DFT results

Formula, Space group, Method, Remark, Result
tetragonal PmF3, I4/mmm, DFT (r2SCAN), -, n(Pm 5d) per atom summed over filled states 0.9; DOS-weighted average of E − E_VBM over occupied Pm 5d states -3.04 eV; n(F 2p) per atom summed over filled states 5.6; DOS-weighted average of E − E_VBM over occupied F 2p states -2.06 eV
SrAl2Ge2, I4/mmm, DFT (r2SCAN), -, shortest Al–Ge bond length 2.58 angstrom; shortest Sr–Ge bond length 3.39 angstrom
Mg3Ir3Cu2B, P-62m, DFT (r2SCAN), -, "ε″ (interband, 3 eV) 16; ε″ (interband, 5 eV) 6.9"
Rh2FeAl, P4/mmm, DFT (r2SCAN), -, unscreened Drude plasma energy 2.60 eV; lowest of the three principal unscreened plasma energies 1.85 eV; lowest bulk plasmon energy 19.46 eV; solar absorptivity of the opaque material 44 %; daylight transmission at 10 nm thickness 15 %; hyperbolic spectral bandwidth Δ(ħω) 0.00 eV
orthorhombic Na3CuO2, Ibam, r²SCAN shifted to the HSE06 gap, -, refractive index at 589 nm for light polarized along a 1.89; n_b(589 nm) 1.89; refractive index along the c axis at 589 nm 1.94
Zr9Mo4Ni, P63/mmc, DFT (r2SCAN), -, absorption cross section per unit volume of a small sphere in water from 400 to 700 nm 12 μm²/μm³; absorption cross section per unit volume of a small sphere in water from 700 to 1350 nm 3.5 μm²/μm³
orthorhombic TiCrSb, Pnma, DFT (r2SCAN), -, shortest Cr–Sb bond length 2.66 angstrom; shortest Ti–Sb bond length 2.81 angstrom
SrBiGaO4, Cmcm, hybrid DFT (HSE06), -, calculated band-gap energy 3.0 eV
C6H10O6, C2, r²SCAN+rVV10, -, average Bader volume of C 6.6 Å3; average Bader volume of H 5.5 Å3; average Bader volume of O 15.6 Å3
tetragonal Pt3AuZn2, P4/mmm, DFT (r2SCAN), "metallic, and in good metals electrons carry most of the heat", B/G ratio 3.81; P-wave velocity V_P 3.98 km s⁻¹; transverse speed of sound 1.75 km s⁻¹; average elastic wave velocity v_m 1.98 km s⁻¹; Debye temperature T_D 240 K; lower limit of lattice thermal conductivity 0.69 W/(m·K)
orthorhombic CsNbB2O6, Pmn21, DFT (r2SCAN), -, abs(C_Q) for Nb 9.98 MHz; maximum niobium nuclear quadrupole resonance (NQR) frequency 1.56 MHz; boron electric field gradient (V_zz) 2.52 ×10²¹ V/m²; (V_xx − V_yy)/V_zz at the B site 0.24; abs(C_Q) for B 2.48 MHz; maximum boron nuclear quadrupole resonance (NQR) frequency 1.25 MHz
hexagonal CaPt3Sn2, P6/mmm, DFT (r2SCAN), -, Bader partial charge averaged over Ca sites 1.48 e; Bader partial charge averaged over Pt sites -0.93 e; Bader partial charge averaged over Sn sites 0.65 e
tetragonal TiTa2W3, P4/mmm, DFT (r2SCAN), -, bulk modulus 235 GPa
Zn2(PO4)F, C2/c, hybrid DFT (HSE06), -, calculated E_g (direct) 5.75 eV; calculated energy gap including spin-orbit interaction 5.49 eV
Co3V(PO4)4, Pm, r²SCAN+U, -, shortest P–O bond length 1.49 angstrom; shortest V–O bond length 1.81 angstrom; shortest Co–O bond length 1.83 angstrom
C20H16ClNO, P-1, r²SCAN+rVV10, -, n(N 2p) per atom summed over filled states 3.7; DOS-weighted average of E − E_VBM over occupied N 2p states -5.54 eV; n(Cl 3p) per atom summed over filled states 5.1; DOS-weighted average of E − E_VBM over occupied Cl 3p states -3.70 eV